Calculated properties

An O atom (bonded to 2 Ga and 1 Zn; 3.63 Å from the defect) at interstitial H (charge +1; as a hydroxyl; nearest metals Ga at 2.5 Å, Ga at 2.6 Å, Ga at 2.6 Å, Ga at 3.1 Å and Ga at 3.2 Å) in a-InGaZnO (In:Ga:Zn = 1:4:1) was studied in HSE06 on r2SCAN geometries (remark: such values missed their lab check; a learned potential made the glass), where its electric quadrupole coupling constant C_Q of the O-17 nucleus equals 5.75 MHz. Within LAK on r2SCAN geometries, an O atom (bonded to 3 Ga; 2.96 Å from the defect) at an O vacancy holding two H (charge +2; as one H on metal and a hydroxyl; the missing O was bonded to 3 Ga; nearest metals Ga at 1.8 Å, Ga at 2.3 Å, Ga at 2.7 Å, Ga at 3.0 Å and Ga at 3.0 Å) in indium gallium oxide (amorphous, 1 In per 2 Ga) (remark: such values missed their lab check; a learned potential made the glass) is found to have an electric quadrupole coupling constant C_Q of the O-17 nucleus of 6.18 MHz. An O atom (bonded to 2 In and 1 Ga; 3.20 Å from the defect) at an O vacancy (charge +2; the missing O was bonded to 4 In; nearest metals In at 2.4 Å, In at 2.4 Å, In at 2.6 Å, In at 2.7 Å and Ga at 3.3 Å) in a-InGaZnO (In:Ga:Zn = 3:2:1) was studied in r2SCAN (remark: such values missed their lab check; a learned potential made the glass; includes a lasting rearrangement of the glass), where its electric quadrupole coupling constant C_Q of the O-17 nucleus equals 5.82 MHz and its η_Q equals 0.62. An O atom (bonded to 2 Ga and 1 Zn; 3.72 Å from the defect) at an O vacancy holding two H (charge +2; as one H on metal and a hydroxyl; the missing O was bonded to 3 Ga; nearest metals Ga at 1.8 Å, Ga at 2.0 Å, Ga at 2.2 Å, Ga at 3.1 Å and Zn at 3.6 Å) in gallium zinc oxide (amorphous, 5 Ga per 1 Zn) was studied in r2SCAN (remark: such values missed their lab check; a learned potential made the glass), where its electric quadrupole coupling constant C_Q of the O-17 nucleus equals 5.70 MHz and its η_Q equals 0.26. An O atom (bonded to 4 In; 2.77 Å from the defect) at interstitial H (charge -1; as H on metal; nearest metals In at 1.8 Å, In at 1.8 Å, Ga at 3.0 Å, Ga at 3.1 Å and In at 3.3 Å) in indium gallium oxide (amorphous, 2 In per 1 Ga) was studied in HSE06 on r2SCAN geometries (remark: such values missed their lab check; a learned potential made the glass; usually not the lowest form at this charge), where its electric quadrupole coupling constant C_Q of the O-17 nucleus equals 3.20 MHz. An O atom (bonded to 1 In and 2 Ga at 1.88 to 2.15 Å) in a-InGaZnO (In:Ga:Zn = 2:3:1) (melt-quench model no. 3, without defects) was studied in r2SCAN (remark: such values missed their lab check; a learned potential made the glass), where its electric quadrupole coupling constant C_Q of the O-17 nucleus equals 5.72 MHz and its η_Q equals 0.52.